First-principles data

HSE06 predicts that H-decorated O vacancy near the interface of amorphous HfO2 on amorphous In3GaZn2O8 (at a depth of 0.8 Å in amorphous HfO2 from interface 1) (remark: one site in one model; the defect moves or rebonds away from this site; a lower structure may be missing; the passivant doesn't stay bonded at the defect; not checked against measurements) has a hydrogen binding energy with respect to interstitial H 5.6 Å into amorphous HfO2 (positive = bound), Fermi level at the valence-band maximum of amorphous In3GaZn2O8 of -0.17 eV, a binding energy (positive if bound) relative to interstitial H 5.6 Å into the amorphous HfO2, Fermi level at mid-gap of amorphous In3GaZn2O8 of -0.17 eV and a binding energy of H relative to interstitial H at 5.6 Å into the amorphous HfO2, positive for bound, EF at the a-In3GaZn2O8 CBM of -0.17 eV.